Computed values

At the r2SCAN+rVV10 level, a shorted capacitor of polar (Pca21) ZrO2 (001) between Co-ended CoSi2(001) electrodes (8 cation planes thick, fluorite-type CoSi2 strained to fit the film, abrupt single-domain model, polarization counted from cubic fluorite) (remark: not checked against measurements) shows an out-of-plane electric field E_film (negative if opposed to the polarization P) of 8.7 MV/cm.
According to r2SCAN+rVV10, layered La-doped Pca2₁ HfO2, La on 6.25% of cation sites filling adjacent cation planes ⊥ b in turn, with compensating vacancies on 1.56% of O sites (stress-free, Hf30La2O63 cell) (remark: not checked against measurements) has a direction-averaged optical permittivity of 4.71.
According to r2SCAN+rVV10//rev-vdW-DF2, HCOOH* → COOH* + H* on Mo(321) already carrying 9.0 × 10¹⁴ CO/cm² (1.11 nm² cell) (remark: the same calculation in rev-vdW-DF2 missed its lab check on clean surfaces' barriers; the layer has a lower arrangement that the search missed; the layer rearranges into a higher form than its reference, and a lower one may exist; the search may have missed a lower arrangement of the layer; any barrier to entering the layer is left out) has a transition-state energy referenced to the vapor-phase reactant of -0.79 eV.
According to LAK on r2SCAN geometries, an O atom (bonded to 3 In and 1 Ga at 2.00 to 2.24 Å) (the higher in coupling of 2 such) in In-Ga-O in the amorphous phase (In:Ga at. ratio 2:1) (defect-free, quenched sample 3) (remark: such values missed their lab check; a learned potential made the glass) has a nuclear quadrupole coupling constant C_Q of ¹⁷O of 2.11 MHz.
At the r²SCAN level, the Fe_Hf defect in hafnon (HfSiO4) (net spin 5 μB at charge -1 and 4 μB at charge -2) (remark: such barriers missed their lab check, and real ones can be far lower) shows a classical electron trapping barrier from configuration-coordinate potential energy curves, defect charge -1 before capture of 0.83 eV, an activation barrier for capture of an electron at charge -1, Marcus model of 0.76 eV and a nonradiative hole capture barrier in the Marcus approximation, charge state -2 before capture of 2.42 eV.
According to r2SCAN+rVV10 on rev-vdW-DF2 geometries, an ordered monolayer of the thiol C4H10S (R-SH → RS* + H*, R = butyl, H* on a surface anion) on clean AlN(10-10) (remark: this kind of calculation missed its lab check) has a packing density with the lowest energy per molecule among 2.59, 3.24 and 4.32 of 3.24 molecules/nm².
At the DD-PBE0 on HSE06 geometries level, the (Mg_Si + Ga_Si) complex in 4H-SiC (4H polytype, charge -1, spin 1, on the hexagonal site of Si and the quasi-cubic site of Si, about C1 symmetry) (remark: such values missed their lab check; the ground state is unsure; not corrected for spin contamination; D's sign means little) shows a spin-spin contribution to the zero-field splitting D of -1506 MHz and an absolute value of the rhombic ZFS parameter E (spin-spin part) of 461 MHz.
According to r2SCAN molecular dynamics, the recoil ejection of CuCl from the surface of initially bare Cu(100), then modified (added Cl: 1.0 per nm²) (kick along the outward normal to the group CuCl as a whole with ligands that it shared with its neighbours, which has 8 Cu-Cu and 3 Cl-Cu bonds to the surface and whose Cu lies 1.67 Å below the highest atom, 1.01 nm² cell at 0 K, one trajectory after a recoil of 5.193 eV) has a perpendicular kinetic energy E_⊥ of CuCl at 16.71 fs of 4.56 eV, a perpendicular kinetic energy E_⊥ of CuCl at 34.89 fs of 3.55 eV, a perpendicular kinetic energy E_⊥ of CuCl at 54.19 fs of 2.69 eV, a perpendicular kinetic energy E_⊥ of CuCl at 80.81 fs of 1.88 eV, a perpendicular kinetic energy E_⊥ of CuCl at 107.09 fs of 1.32 eV and a perpendicular kinetic energy E_⊥ of CuCl at 142.27 fs of 0.80 eV.
According to r²SCAN, an additional Y atom in organosilicate glass (SiCOH) with a 25% fraction of CH2 bridging groups (charge +1, mean over cells) (remark: the glass is a bond-switching model) has a QTAIM charge of Y at the transition state of migration of 2.13 e, a total magnetic moment at the transition state of migration of 0.0 Bohr magnetons, a distance from Y to its nearest atom at the transition state of migration of 1.89 Å and an E_strain(TS) of the amorphous host, migration of 9.11 eV.
According to a mean-field microkinetic model on rev-vdW-DF2 (worse than guessing on published processes), thermal ALD of tungsten on W(110) with W(C6H6)2 as the precursor, followed by NH3 and then H2 (doses: 10 Pa for 2 s then 100 Pa for 10 s then 100 Pa for 10 s, with 5 s purges) (remark: this model missed its lab check; the model has no sink for the precursor's carbon, so any that stays limits growth; saturation is unsure, as dense layers rebuild the surface; no growth of W, with solid WC favoured; that may be false, as this functional puts deposition too far uphill; the lack of growth may be false, as a ligand can't leave in the model) has a net GPC (W, 100 °C) of 0.00 atoms/nm².
According to rev-vdW-DF2, the band of the symmetric C-H stretch of CH3 bonded to C (mixed with the antisymmetric C-H stretch of CH2 bonded to C and N; 3 modes per cell) at the reacting site after the step O-H* + Hf(NEtMe)4 → O-Hf(NEtMe)3* + HNEtMe on Q³ α-cristobalite SiO2(101) surface (4.9 SiOH nm⁻²) (1.6 nm² cell) (remark: such values missed their lab check in r2SCAN+rVV10; the product may have lower forms) has a mean harmonic wavenumber weighted by IR intensity of 2936 cm⁻¹.
According to DD-RSH-CAM, the C_Se defect in Zn4SeS3 (P-43m) (an ordered alloy) has a minimum C–Zn interatomic distance in charge state 0 of 2.11 Å, an off-centre displacement of the C atom at charge 0 of 0.02 Å, a minimum C–Zn interatomic distance in charge state -1 of 2.01 Å, an off-centre displacement of the C atom at charge -1 of 0.02 Å, a minimum C–Zn interatomic distance in charge state -2 of 1.95 Å and an off-centre displacement of the C atom at charge -2 of 0.01 Å.
According to r²SCAN, the (H_i + H_i) complex in alpha-quartz GeO2 (P3121) (charge 0, C2 symmetry, local vibrational mode: the 2nd highest of 5, a rattling of H2 mixed with its rotation, which is far from harmonic, in a phonon gap) (remark: its lab check passed, but had no case like this) has an ω_harm of 770 cm⁻¹.
According to RPBE//r2SCAN+rVV10, the etch reaction SrF2(s) + 2 CF3COOH(g) → Sr(CF3COO)2(g) + 2 HF(g) of SrF2 in its bulk form (Fm-3m) (remark: only r2SCAN+rVV10 has a lab check's verdict) has an energy change of the overall reaction per etched atom of 2.48 eV.
At the RPBE ΔSCF on r2SCAN+rVV10 geometries level, an N atom (bonded to 2 C and Ta; one of 3 alike) of intact adsorbed Ta(NMe2)5 on bare cubic TaN(100), distorted (coverage 0.65 per nm²) (remark: not checked against measurements; the thin slab distorts; the surface is metastable, as it has a lower form; partly dissociated, with a bond stretched by over 18%; the slab is probably too thin, so it may be 0.4 eV off; the hole is probably overscreened in this small cell; a charge-transfer final state, so the main line may lie higher) shows a core-level N 1s binding-energy shift (relative to N bonded to 2 C and Ta in gaseous Ta(NMe2)5, a mean over 5 such atoms, after adding the adsorbate-free surface's work function) of -1.01 eV.
According to LDA, a parallel bilayer of GaSe in AbbA BccB stacking (at -4% biaxial strain, sites lettered from the bottom, anions in capitals) (remark: not checked against measurements) has a VB edge position relative to E_vac on the upper side of -5.844 eV and a CBM vs. vacuum (top surface) of -3.850 eV.